Crystal  Symmetry  Functional  Spectral width of the indefinite-permittivity range [eV]  Mean imaginary part of the interband dielectric function from 800 to 2500 nm
As2P3SeY6  No. 12  r²SCAN  0.00  0.55